1. hydroxylated monoclinic HfO2(-111) surface with 2.3 terminal and 2.3 bridging OH groups per nm², reaction [C6H6N]* + HfCl4 → Cl* + [C6H6N]HfCl3 at a full inhibitor layer of aniline (bound by aniline + OH* → C6H6N* + H2O; 4.6 per nm²), less one molecule per cell,, supercell area of 1.31 nm²: HSE06-D3(BJ)//r²SCAN+rVV10 (remark: not checked against measurements) adsorbed-product state energy with respect to the isolated reactants -1.03 eV, reaction energy from the separated reactants to the separated products 0.40 eV
2. bare TiN(100) slab, tricarbonyl(cycloheptatriene)molybdenum adsorbed on a full inhibitor layer of ethanol (bound by EtOH → C2H5O* + ½ H2; 6.7 per nm²), less one molecule per cell,, 1.78 nm² periodic slab, gas held at 10 Pa: transition-state theory on r²SCAN+rVV10 (remark: not checked against measurements; with estimated vibrations) base-10 logarithm of the equilibrium fractional coverage of the intact adsorbate at 250 °C, without reactions -8.4